DFT results

[DFT-r2SCAN] film of crystalline NbC on ZrO2, interfacial oxygen 4.5 nm⁻² (remark: a learned potential made the glass; this method failed its lab check): eWF = 3.883 eV